1. TlHIBr (Ima2): rVV10 excess enthalpy over a mechanical mixture of I4/mcm TlHBr₂ and I4/mcm TlHI₂ 1.864 meV atom⁻¹